Simulation summary

an O vacancy in amorphous In-Zn oxide (In:Zn = 1:2) by HISS (remark: a learned potential made the glass; not checked against measurements) => standard deviation over sites of the lowest single-hop barrier (charge +2, the vacancy moves) 0.35 eV
O vacancy that has trapped two H in amorphous In–Ga–Zn oxide of composition In:Ga:Zn = 1:1:2 by HISS (remark: a learned potential made the glass; not checked against measurements; in r2SCAN it would probably ionise first at some sites) => standard deviation over sites of the lowest single-hop barrier (charge 0, H moves among the metals) 0.39 eV, standard deviation over sites of the lowest single-hop barrier (charge 0, from two H on metals to H2) 0.44 eV, standard deviation over sites of the lowest single-hop barrier (charge 0, from two H on metals to one H on metal and a hydroxyl) 0.51 eV
H_O in low-density a-InGaZnO<sub>4</sub> (5.24 g/cm³) by DD-PBE0 (remark: a learned potential made the glass; not checked against measurements) => standard deviation over sites of the lowest single-hop barrier (charge +1, from H on metal to a hydroxyl) 0.29 eV, standard deviation over sites of the lowest single-hop barrier (charge +1, H moves among the metals) 0.75 eV
H interstitial in amorphous Ga-Zn-O (Ga:Zn = 5:1) by HSE06 hybrid DFT (remark: a learned potential made the glass; not checked against measurements) => standard deviation over sites of the lowest single-hop barrier (charge +1, the proton moves to another O) 0.22 eV, standard deviation over sites of the lowest single-hop barrier (charge -1, H moves among the metals) 0.34 eV, standard deviation over sites of the lowest single-hop barrier (charge -1, from H on metal to a hydroxyl) 0.34 eV
interstitial H in amorphous In-Ga oxide (In:Ga = 3:1) by HISS (remark: a learned potential made the glass; not checked against measurements) => standard deviation over sites of the lowest single-hop barrier (charge +1, the proton moves to another O) 0.25 eV
an O vacancy holding two H in amorphous In-Ga-Zn oxide (In:Ga:Zn = 10:1:1) by DD-PBE0 (remark: a learned potential made the glass; not checked against measurements; in r2SCAN it would probably ionise first at some sites; a larger cell would probably lower r2SCAN's barrier at most sites) => standard deviation over sites of the lowest single-hop barrier (charge 0, from two H on metals to one H on metal and a hydroxyl) 0.52 eV
vacant O site in amorphous In–Ga–Zn oxide (In:Ga:Zn = 5:1:6) by DD-PBE0 (remark: a learned potential made the glass; not checked against measurements) => standard deviation over sites of the lowest single-hop barrier (charge +2, the vacancy moves) 0.24 eV
an O vacancy holding one H in amorphous In-Ga-Zn oxide (In:Ga:Zn = 2:3:1) by HSE06 (relaxed in HSE06) (remark: a learned potential made the glass; not checked against measurements; in r2SCAN it would probably ionise first at some sites) => standard deviation over sites of the lowest single-hop barrier (charge +1, from H on metal to a hydroxyl) 0.34 eV, standard deviation over sites of the lowest single-hop barrier (charge +1, H moves among the metals) 0.61 eV